First-principles data

Formula	Symmetry	Case	Functional	Remark	Result
InGa3AsSb3	R3m	neutral Ga-on-In antisite defect, 32-atom cell	r2SCAN meta-GGA	-	density of states within about 0.4 eV of the Fermi energy 0.049 states/eV per atom
MnP-type palladium monosilicide	-	-	r2SCAN meta-GGA	-	density of states within about 0.4 eV of the Fermi energy 0.265 states/eV per atom; G_Hill 70.20 GPa; Young's modulus E in the Hill approximation 184.2 GPa; ν_VRH 0.312; polycrystalline longitudinal sound velocity 5.824 km/s; transverse wave speed cT in a polycrystalline solid 3.046 km/s
YTi6Sn4	R-3m	-	r2SCAN meta-GGA	-	density of states within about 0.4 eV of the Fermi energy 1.135 states/eV per atom
Mg4Zn3	R-3	-	vdW-DF2	-	density of states within about 0.4 eV of the Fermi energy 0.319 states/eV per atom
A15 Ti3Ir	-	Mg dopant on an Ir site, 25% Mg	r2SCAN meta-GGA	-	density of states within about 0.4 eV of the Fermi energy 1.309 states/eV per atom
TaNb4Ga3	C2/c	neutral Nb vacancy, 32-atom cell	HISS	-	density of states within about 0.4 eV of the Fermi energy 0.425 states/eV per atom
HfZr3Zn8	P3m1	neutral vacancy on the Zr sublattice (next to 1 Hf, 12 Zn and 3 Zr), 36-atom cell	r2SCAN meta-GGA	-	density of states within about 0.4 eV of the Fermi energy 0.808 states/eV per atom
SrMgAgAl2	Imm2	-	rev-vdW-DF2	-	density of states within about 0.4 eV of the Fermi energy 0.471 states/eV per atom
La3GeN	C2/m	neutral La vacancy (14-fold site), 30-atom cell	HSEsol	-	density of states within about 0.4 eV of the Fermi energy 0.562 states/eV per atom
Nb5Mo5Si6	P1	-	HSE12s	-	density of states within about 0.4 eV of the Fermi energy 0.458 states/eV per atom
Hf2IrNi3Si4	P-4m2	Co substituting for Ni (8-fold site), 1 in 12	optB88-vdW	-	density of states within about 0.4 eV of the Fermi energy 0.335 states/eV per atom
PrBi2O4I	P4/mmm	neutral vacancy on the O sublattice, 32-atom cell	DFT (PBEsol)	-	density of states within about 0.4 eV of the Fermi energy 0.790 states/eV per atom; spin polarisation near the Fermi level 89.79 %; net magnetic moment of the simulation cell (spin only) 7.646 Bohr magnetons; maximum local spin moment 1.778 Bohr magnetons
W2Ni5Pt	C2	middle pair	DFT (PBEsol)	-	density of states within about 0.4 eV of the Fermi energy 0.554 states/eV per atom; energy of the pair relative to the two isolated defects -0.349 eV
Mg5Pd6Sn	P2/m	-	DFT (PBEsol)	-	density of states within about 0.4 eV of the Fermi energy 0.379 states/eV per atom
La6GeBi2Te3	C2/m	-	vdW-DF2	-	density of states within about 0.4 eV of the Fermi energy 0.459 states/eV per atom
RuIr2Cu2Al4	C2	-	HSE12	-	density of states within about 0.4 eV of the Fermi energy 0.480 states/eV per atom
TiNbAl2	P4/mmm	Hf dopant on a Nb site, 1 in 8	DFT (PBEsol)	-	density of states within about 0.4 eV of the Fermi energy 0.644 states/eV per atom
Sc4Sb3Te	Cmmm	-	DFT-LDA	-	density of states within about 0.4 eV of the Fermi energy 0.401 states/eV per atom
TiNi5Si	P4/mmm	neutral vacancy on the Ni sublattice (11-fold site), 28-atom cell	DFT-LDA	-	density of states within about 0.4 eV of the Fermi energy 0.388 states/eV per atom
NbRuPt2	P4/mmm	Cu dopant on a Pt site, 6.25% Cu	r2SCAN+SOC	-	density of states within about 0.4 eV of the Fermi energy 0.525 states/eV per atom
Bi3Se3O	P63/m	H dopant on an O site, 1 in 4	HISS	doubtful	density of states within about 0.4 eV of the Fermi energy 0.324 states/eV per atom
Sc6Al2CN	Fm-3m	neutral vacancy on the Al sublattice, 40-atom cell	r2SCAN meta-GGA	-	density of states within about 0.4 eV of the Fermi energy 0.553 states/eV per atom
Sr5Bi3	P63/mcm	K dopant on a Sr site (14-fold site), 1 in 20	HSE06 hybrid DFT	doubtful: a missing or small moment may come from starting with too little spin, or none	density of states within about 0.4 eV of the Fermi energy 0.227 states/eV per atom
Ni2MoGe3	Pmc21	-	DFT (PBEsol)	-	density of states within about 0.4 eV of the Fermi energy 0.315 states/eV per atom